Ge3Si2C (P3m1, #156) was studied in DFT (PBEsol), where its minimum optical phonon frequency ω_min at the Γ point (imaginary modes negative) equals 71.54 cm-1.

The Li_Cu defect (6-fold site) in GaCu4P10 (R3m, #160) (1-in-8 replacement) was studied in r2SCAN meta-GGA, where its electronic DOS in a window of about ±0.4 eV centered on the Fermi energy equals 0.347 states/eV per atom.

Within DFT-LDA, Tl2LaAcTe4 (P2/m, #10) is found to have a computed band gap Eg of 1.15 eV.

A neutral Mg-on-Hf antisite (site 1 of 2) in MgHf4S8 (C2/m) (26-atom cell, from the pure elements) was studied in DFT (PBEsol), where its defect formation enthalpy ΔHf equals 1.11 eV.

The Au_Co defect in Al5CoSc (P4/mmm, #123) (1-in-4 replacement) was studied in r2SCAN meta-GGA, where its ΔE_sub equals 0.57 eV.

The neutral Pd_Nb defect (8-fold site) in PdNb4Ta5 (P4/mmm, #123) (40-atom supercell) was studied in DFT (PBEsol), where its electronic DOS in a window of about ±0.4 eV centered on the Fermi energy equals 0.987 states/eV per atom.

The In_Zn defect in SnZnMg (Cmc2_1, #36) (1-in-8 replacement) was studied in r2SCAN meta-GGA, where its lattice constant a equals 4.523 Å, its b equals 7.824 Å, its unit cell dimension c equals 7.383 Å, its average of the 7 shortest interatomic distances from the doping site equals 2.964 Å and its ΔV/V (per-atom volumes) equals 3.079 %.

Within AM05, a (101)-oriented surface of Ni2TiSi3 (I4/mmm, #139) (film thickness 3.7 Å) (remark: doubtful: it includes the strain energy of another functional's geometry) is found to have a surface energy γ of 2.24 J m-2.

Within DFT (PBEsol), a (110)-oriented surface of Ni7Pt2Co2 (C2/m, #12) (film thickness 9.7 Å) is found to have an electronic DOS in a window of about ±0.2 eV centered on the Fermi energy of 1.369 states/eV per atom, a spin polarization around the Fermi energy of -68.36 % and a maximum spin magnetic moment on a single atom of 2.031 Bohr magnetons.

CuFeO (P4/nmm, #129) was studied in r2SCAN meta-GGA (remark: not the ground state; doubtful: it includes the strain energy of another functional's geometry), where its ΔHf equals -0.61 eV per atom.

La3NdS4F4 (I4mm) was studied in SevenNet-0 (machine-learned potential), where its GH equals 36.91 GPa, its isotropic Young's modulus in the Voigt–Reuss–Hill (VRH) scheme equals 97.20 GPa, its highest Γ-point phonon frequency of the simulation cell equals 299.1 cm-1, its energy relative to the composition-weighted average of NdSF and LaSF in their P4/nmm forms equals 1.652 meV atom⁻¹, its Voigt-Reuss-Hill Poisson ratio ν_VRH equals 0.317 and its polycrystalline longitudinal sound velocity equals 4.965 km s⁻¹.

Fe substituting for Si in ZnSiO3 (Ibam) (1 in 8) was studied in DFT (PBEsol), where its ΔE_sub equals 6.19 eV.

Within SCAN+rVV10, a (111)-oriented surface of Pt3Mg (Pm-3m, #221) (film thickness 9.0 Å) (remark: doubtful) is found to have an electronic DOS in a window of about ±0.2 eV centered on the Fermi energy of 0.835 states/eV per atom.

Within HISS, a (100)-oriented surface of Sn2La2Sr (P4/mbm, #127) (film thickness 13.5 Å) is found to have a workfunction of 3.61 eV.

A (11-20)-oriented surface of SnInY4C2 (P-6m2, #187) (film thickness 3.6 Å) was studied in DFT (PBEsol), where its electronic DOS in a window of about ±0.2 eV centered on the Fermi energy equals 0.456 states/eV per atom.

A (100)-oriented surface of ZnCuMg4 (I422, #97) (film thickness 6.5 Å) was studied in HSE12s (remark: doubtful: it includes the strain energy of another functional's geometry), where its surface energy γ equals 0.94 J m-2.